Calculated properties

adsorbed CO2 on Si-terminated Mo5Si3(110)
functional: detailed balance with unit sticking on r2SCAN+rVV10//rev-vdW-DF2
remark: the same calculation in rev-vdW-DF2 missed its lab check on binding energies
log10(kd/s⁻¹) for desorption at 200 °C: 8.8
log10(kd/s⁻¹) for desorption at 300 °C: 10.1
log10(kd/s⁻¹) for desorption at 400 °C: 10.9

SiHF3 adsorbed on Si-terminated NbSi2(10-12)
functional: detailed balance with unit sticking on optB88-vdW//rev-vdW-DF2
remark: the same calculation in rev-vdW-DF2 missed its lab check on binding energies; some starts fell apart, so it may be short-lived
log10(kd/s⁻¹) for desorption at 200 °C: 12.4
log10(kd/s⁻¹) for desorption at 300 °C: 12.7
log10(kd/s⁻¹) for desorption at 400 °C: 13.0